Relaxed structures from a DFT study of the gas-phase protolysis Si(NH2)3(OCH3) + NH3 → Si(NH2)4 + CH3OH

They can include metastable forms and fragments. Learned potentials proposed many of the starting structures.

The products' complex (1 C, 12 H, 4 N, 1 O and 1 Si atoms, singlet), relaxed in ωB97X-D3(BJ):
19
pbc="F F F"
C -1.519 1.747 -1.538
H -2.546 1.561 -1.171
H -1.567 2.57 -2.269
H -0.898 2.085 -0.686
O -0.969 0.618 -2.187
Si 0.665 -0.629 0.721
N -0.331 0.268 1.799
H 0.098 0.797 2.543
H -1.16 0.729 1.457
N 1.642 0.077 -0.492
H 2.492 0.562 -0.253
H 1.207 0.445 -1.328
N 1.774 -1.417 1.762
H 1.472 -1.806 2.641
H 2.576 -1.899 1.388
N -0.517 -1.5 -0.219
H -1.276 -1.931 0.291
H -0.156 -2.151 -0.905
H -0.985 -0.128 -1.555
